Relaxed structures from a DFT study of C on Al's site next to La on Al's site in Al2O3 (R-3c)

They can include metastable forms and reference structures, such as a clean host or a free molecule. Learned potentials proposed many of the starting structures, and made any amorphous part.

A periodic cell (Al74CLaO114, net moment 1 μB), relaxed in r2SCAN:
190
Lattice="4.7594 10.9914 -4.332 7.1392 -9.6175 -4.332 -11.8986 -1.3739 -4.332" pbc="T T T"
O -0.742 -1.473 -11.9
O 1.643 0.111 -11.903
O -0.924 1.381 -11.91
Al -0.012 0.011 -11.065
Al -0.027 -2.738 -10.574
Al -2.39 1.384 -10.593
Al 2.382 1.366 -10.592
O 0.738 -4.172 -9.78
O -3.866 -4.127 -9.777
O 5.474 1.366 -9.766
O 3.108 2.86 -9.758
O -3.843 4.09 -9.766
O 0.926 4.127 -9.757
O -1.694 -5.4 -9.739
O -1.687 -2.855 -9.747
O 2.628 -2.821 -9.724
O -4.025 -1.258 -9.732
O 0.639 -1.216 -9.725
O 5.684 -0.95 -9.732
O -1.491 0.028 -9.721
O 3.304 -0.015 -9.746
O -4.03 1.267 -9.735
O 0.721 1.272 -9.744
O -1.651 2.855 -9.745
O -1.653 5.374 -9.746
Al -4.779 -5.509 -8.927
Al -0.043 -5.52 -8.911
Al -2.39 -1.376 -8.896
Al 2.259 -1.314 -8.856
Al 7.225 -1.3 -8.878
Al -4.776 2.743 -8.894
Al 0 2.758 -8.942
Al 4.765 2.787 -8.913
Al -2.387 6.858 -8.812
Al 2.416 4.102 -8.461
Al -4.774 -8.242 -8.416
Al 2.351 -4.186 -8.417
Al -2.396 -4.125 -8.415
Al -4.772 -0.004 -8.417
Al -0.047 0.019 -8.413
Al 9.545 0.033 -8.418
Al 4.799 0.064 -8.433
Al -2.394 4.119 -8.428
Al -4.755 8.24 -8.416
O 6.381 -2.676 -7.699
O 3.868 -1.393 -7.663
O -3.196 5.557 -7.651
O -0.93 -9.605 -7.59
O -3.119 -8.353 -7.59
O -5.494 -6.758 -7.588
O -0.744 -6.767 -7.593
O -3.319 -5.504 -7.6
O 1.42 -5.511 -7.568
O -5.495 -4.24 -7.596
O -0.763 -4.234 -7.56
O 3.985 -4.128 -7.56
O -3.119 -2.64 -7.583
O -5.677 -1.389 -7.582
O -0.946 -1.362 -7.562
O 8.602 -1.378 -7.587
O -3.128 -0.126 -7.573
O 1.63 -0.103 -7.569
O -5.466 1.477 -7.571
O 4.05 1.49 -7.582
O 8.799 1.492 -7.566
O 1.504 2.71 -7.616
O 6.225 2.756 -7.564
O -5.524 3.978 -7.627
O -0.684 3.979 -7.599
O 4.04 4.009 -7.59
O 8.798 4.015 -7.585
O -7.899 5.61 -7.608
O 1.728 5.597 -7.623
O -0.83 6.788 -7.628
O -5.73 6.871 -7.604
O -3.109 8.193 -7.627
O 1.609 -2.627 -7.515
O 6.438 -0.097 -7.533
O -0.739 1.498 -7.538
O -3.27 2.75 -7.541
Al 0.132 5.436 -6.86
Al -2.386 -6.869 -6.762
Al -2.42 1.327 -6.767
Al -4.879 5.454 -6.764
Al -2.368 9.643 -6.781
Al -7.143 -6.867 -6.738
Al 2.355 -6.883 -6.725
Al -4.762 -2.758 -6.735
Al -0.026 -2.752 -6.726
Al 4.745 -2.749 -6.699
Al 9.534 -2.747 -6.719
Al 2.432 1.341 -6.735
Al -7.109 1.364 -6.738
Al 7.157 1.392 -6.722
Al 4.777 5.493 -6.746
Al 4.663 -5.498 -6.38
Al -4.771 -5.492 -6.264
Al 0 -5.485 -6.264
Al -9.507 2.727 -6.258
Al 0.149 2.714 -6.319
Al 4.791 2.739 -6.264
Al 2.419 6.877 -6.275
Al 2.373 -9.608 -6.245
Al -7.133 -1.392 -6.241
Al -2.384 -1.37 -6.243
Al 2.347 -1.407 -6.23
Al 7.146 -1.347 -6.238
Al -4.732 2.811 -6.204
Al 7.149 6.869 -6.241
La -2.413 6.723 -5.649
O 7.858 -5.615 -5.454
O 5.493 -4.04 -5.471
O 0.929 4.186 -5.487
O -4.171 4.339 -5.47
O 3.084 -8.148 -5.368
O 5.695 -6.854 -5.435
O 0.915 -6.848 -5.411
O -1.645 -5.612 -5.433
O 3.086 -5.595 -5.408
O -8.789 -4.007 -5.413
O -4.006 -4.013 -5.442
O 0.715 -4.004 -5.399
O -6.204 -2.765 -5.405
O -1.463 -2.734 -5.407
O 3.301 -2.728 -5.377
O -8.797 -1.477 -5.43
O -4.021 -1.48 -5.412
O 0.709 -1.473 -5.39
O 5.496 -1.501 -5.431
O -6.397 0.102 -5.418
O 3.131 0.075 -5.432
O -1.655 0.162 -5.415
O 0.967 1.349 -5.416
O -8.595 1.363 -5.42
O -3.786 1.419 -5.395
O 5.692 1.365 -5.406
O -6.417 2.617 -5.415
O 3.16 2.589 -5.417
O 5.483 4.223 -5.427
O 3.32 5.496 -5.423
O 0.703 6.73 -5.444
O 5.49 6.757 -5.422
O 3.11 8.357 -5.415
O 0.974 9.651 -5.405
O -1.187 4.941 -5.306
O -1.417 2.689 -5.239
Al 4.758 -8.218 -4.59
Al -2.363 -4.123 -4.597
Al 2.372 -4.124 -4.565
Al -9.513 -0.007 -4.571
Al -4.75 0.002 -4.568
Al -0.007 0.01 -4.561
Al 4.77 -0.013 -4.566
C -1.556 3.865 -4.605
Al 2.479 4.069 -4.586
Al 4.761 8.239 -4.57
Al 2.387 -6.864 -4.086
Al -4.755 -2.765 -4.092
Al 4.75 -2.759 -4.074
Al 0.01 -2.741 -4.08
Al 2.4 1.345 -4.081
Al -7.135 1.374 -4.098
Al 0.181 5.51 -4.105
Al 4.75 5.503 -4.106
Al -2.421 1.397 -4.006
O -0.849 4.012 -3.364
O -0.907 -4.117 -3.25
O -5.471 -1.252 -3.266
O -5.49 1.258 -3.258
O 4.047 1.251 -3.25
O 3.854 4.106 -3.256
O 1.655 -5.383 -3.246
O 3.84 -4.125 -3.247
O -3.101 -2.87 -3.242
O 1.654 -2.859 -3.241
O -0.735 -1.264 -3.243
O 4.041 -1.267 -3.244
O -3.303 -0.014 -3.24
O 1.464 -0.011 -3.246
O -0.721 1.24 -3.231
O 1.672 2.834 -3.247
O 1.707 5.374 -3.242
O -3.144 2.766 -3.111
Al -2.377 -1.373 -2.404
Al 2.391 -1.383 -2.395
Al 0.04 2.668 -2.357
Al 0.006 -0.026 -1.916
O 0.919 -1.378 -1.08
O -1.636 -0.099 -1.074
O 0.735 1.466 -1.072
